DFT results

[HSEsol] Al2Co3Nb (P4/mmm), at 10 gigapascals: calculated bandgap energy = 0.00 eV
[vdW-DF-cx] TiNi2As2 (P-3m1): calculated bandgap energy = 0.00 eV